First-principles data

DFT (PBEsol) predicts that the (010) face of Ge₃Te₄ (space group No. 12) (slab thickness = 9.9 Å) has a calculated electronic band gap of 0.00 eV.

DFT (r2SCAN) gives the (100) face of Cu₂HgS₄Si (space group No. 121) (slab thickness = 8.1 Å) a calculated electronic band gap of 0.00 eV.

SCAN predicts that MgGa2SnN4 (space group Pmm2) has a calculated electronic band gap of 0.86 eV.

Hartree-Fock gives ZnInPS (space group Cm) a calculated electronic band gap of 7.69 eV.